Calculations on ordered GeSe0.625S0.375 (Cm) with SCAN (remark: doubtful: it includes the strain energy of another functional's geometry) yield a mixing energy relative to GeS and GeSe in the P3m1 structure of 4.641 meV per atom.
With HSE06, we obtain for ordered GeSe0.25S0.75 (Cm) (remark: doubtful: it includes the strain energy of another functional's geometry) a mixing energy relative to GeS and GeSe in the P3m1 structure of 3.585 meV per atom.